RPBE on r²SCAN geometries gives Bi on Mo's site in amorphous MoN (mean over sites) (remark: not checked against measurements; a learned potential made the glass) a substitution energy relative to bulk Bi and bulk Mo of 4.12 eV. HSE06 ΔSCF gives an O atom (bonded to 4 Hf at 2.05 to 2.37 Å; 2.3 Å from the defect's centre; 2.4 Å into the amorphous HfO2 from the interface) at interstitial H (charge -1; 3.5 Å into the amorphous HfO2 from the interface) in a stack of a-HfO$_2$-coated a-Al$_2$O$_3$ (remark: atoms' shifts narrowly missed their lab check; one small model of the interface; includes a wider rearrangement of the stack) an O 1s binding energy shift with respect to the same atom without the defect of 0.12 eV.